Computed values

## monoclinic disodium carbonate, +3% [001] uniaxial strain
GGA-PBEsol results
first-shell C bond distance (max.): 1.297 angstrom
mean transverse normal strain: -0.523 %

## SnSi₅C₆ in C2, +0.8% isotropic strain within the (100) plane
r2SCAN meta-GGA results
first-shell C bond distance (max.): 2.135 angstrom
perpendicular strain ε⊥ along the (100) normal: -0.223 %

## ordered Ta₀.₂₅Nb₀.₇₅C in Cmmm, -1% isotropic strain within the (001) plane
GGA-PBE results
first-shell C bond distance (max.): 2.245 angstrom
perpendicular strain ε⊥ along the (001) normal: 0.590 %

## Si₈C₇Ge in Pm, +1% isotropic strain within the (100) plane
GGA-PBEsol results
first-shell C bond distance (max.): 2.036 angstrom
perpendicular strain ε⊥ along the (100) normal: -0.601 %

## Ta₄Ti₃C₇ in Cm, -3% isotropic strain within the (001) plane
GGA-PBEsol results
first-shell C bond distance (max.): 2.219 angstrom
perpendicular strain ε⊥ along the (001) normal: 1.878 %

## Nb₄CN₃ in Pmm2
GGA-PBE results
first-shell C bond distance (max.): 2.225 angstrom

## WSiC2 in Pmn21, +2.25% biaxial strain in the (010) plane
GGA-PBEsol results
first-shell C bond distance (max.): 2.107 angstrom
perpendicular strain ε⊥ along the (010) normal: -1.978 %

## BaNCTeCl in P21/m, +2.4% biaxial strain in the (100) plane
GGA-PBE results
first-shell C bond distance (max.): 1.184 angstrom
perpendicular strain ε⊥ along the (100) normal: -1.518 %

## Si₈GeCSn₆ in Cm, +0.8% [001] uniaxial strain
GGA-PBE results
first-shell C bond distance (max.): 2.354 angstrom
mean transverse normal strain: -0.266 %

## HfTa₂NbC₄ in Cm, -0.75% isotropic strain within the (001) plane
r2SCAN meta-GGA results
first-shell C bond distance (max.): 2.280 angstrom
perpendicular strain ε⊥ along the (001) normal: 0.397 %

## ordered Ge₀.₂₅Si₀.₇₅C in Pmm2
r²SCAN+rVV10 results
first-shell C bond distance (max.): 1.690 angstrom

## Ta₃TiC₄ in Pmmm, -1.5% [010] uniaxial strain
GGA-PBE results
first-shell C bond distance (max.): 2.246 angstrom
mean transverse normal strain: 0.212 %

## Hf₃Ta₃BC₅ in Cm, +0.8% isotropic strain within the (001) plane
GGA-PBEsol results
first-shell C bond distance (max.): 2.322 angstrom
perpendicular strain ε⊥ along the (001) normal: -0.474 %

## Sc₃RuC₄ in Immm, -1% isotropic strain within the (001) plane
GGA-PBEsol results
first-shell C bond distance (max.): 1.424 angstrom
perpendicular strain ε⊥ along the (001) normal: 0.591 %

## ordered Sn₀.₅Si₁.₅GeC in Pm, external pressure of 10 GPa
r2SCAN meta-GGA results
first-shell C bond distance (max.): 1.929 angstrom
relative volume change: -7.548 %

## Ti₄TaW₃C₄ in Cm, +3% isotropic strain within the (001) plane
r2SCAN meta-GGA results
first-shell C bond distance (max.): 2.184 angstrom
perpendicular strain ε⊥ along the (001) normal: -2.799 %

## PbSiC₂ in Pmm2
rev-vdW-DF2 results
first-shell C bond distance (max.): 1.509 angstrom

## HfZrCN in Cm, -0.8% uniaxial strain along [100]
DFT-LDA results
first-shell C bond distance (max.): 2.281 angstrom
mean transverse normal strain: 0.191 %